DFT results

CaAg₂Au₄Sn (R-3m) / DFT (r2SCAN) / mean Bader charge (Ca) 1.42 e / mean Bader charge (Ag) 0.11 e / mean Bader charge (Au) -0.60 e / mean Bader charge (Sn) 0.78 e
LaScGa (Cmcm) / DFT (r2SCAN) / volume 27.2 Å³ per atom